Relaxed structures from a DFT study of the aqueous equilibrium [Au(H2O)2]⁺ + Br⁻ ⇌ [AuBr(H2O)] + H2O

They can include metastable forms and fragments. Learned potentials proposed many of the starting structures.

A dissolved species (1 Au, 1 Br, 2 H and 1 O atoms, singlet), relaxed in B3LYP-D4 in a continuum of water:
5
pbc="F F F"
Au -0.181 -0.241 0.915
Br -0.573 -0.474 3.276
O 0.165 -0.082 -1.186
H 1.05 0.272 -1.386
H -0.462 0.524 -1.619

A dissolved species with 12 outer waters (1 Au, 1 Br, 26 H and 13 O atoms, singlet), relaxed in B3LYP-D4 in a continuum of water:
41
pbc="F F F"
Au 2.759 -0.811 -1.467
Br 3.769 -2.142 0.287
O 1.873 0.344 -2.97
H 1.664 1.26 -2.591
H 1.005 -0.085 -3.238
O -1.38 -1.377 -1.116
H -0.671 -1.427 -0.433
H -1.799 -0.484 -0.987
O -0.391 -0.873 -3.593
H -0.21 -1.703 -4.06
H -0.747 -1.142 -2.705
O -0.45 2.54 0.067
H -0.65 3.402 0.462
H -0.032 2.007 0.793
O 3.839 2.837 -0.502
H 4.051 3.708 -0.136
H 3.727 2.246 0.286
O -2.616 1.002 -0.717
H -1.902 1.6 -0.395
H -3.133 0.741 0.079
O -4.095 -0.117 1.374
H -3.844 -1.043 1.147
H -3.726 0.033 2.258
O 0.358 -1.577 1.048
H 1.242 -1.965 0.928
H -0.156 -2.21 1.614
O 0.737 0.947 1.922
H 0.415 1.035 2.832
H 0.555 0.005 1.66
O -3.194 -2.608 0.532
H -3.785 -3.25 0.11
H -2.59 -2.275 -0.181
O 1.489 2.702 -1.912
H 0.781 2.665 -1.226
H 2.329 2.808 -1.4
O -1.289 -3.265 2.404
H -1.574 -2.94 3.272
H -2.057 -3.109 1.804
O 3.477 1.157 1.634
H 3.721 0.262 1.337
H 2.501 1.102 1.779
